Task: estimate the DFT (PBEsol) result for BaSrCaLaTe₄ (P2/m).
Answer: E_form -1.7 eV per atom

Task: estimate the r2SCAN meta-GGA result for Y₂CoNi₄Si₃ (P-4m2) (+2% uniaxial strain along [100]).
Answer: c lattice constant 9.397 angstrom, crystallographic density Dx 6.219 g/cm3, avg. NN distance rNN 2.449 angstrom, minimum first-shell distance around Y 3.034 angstrom, maximum distance from Y to its first-shell neighbors 3.106 angstrom and avg. transverse strain εT -0.520 %